First-principles data

| Compound | Symmetry | Theory | Remark | ΔE_mix vs. R3̄m Na₄TlCl₄Br and R3̄m Na₄TlF₄Br [meV atom⁻¹] |
|---|---|---|---|---|
| Na₈Tl₂Cl₃F₅Br₂ | No. 6 | PET-MAD-S 1.6 (machine-learned potential) | doubtful: the cell and its end members may not have kept one structure | 27.26 |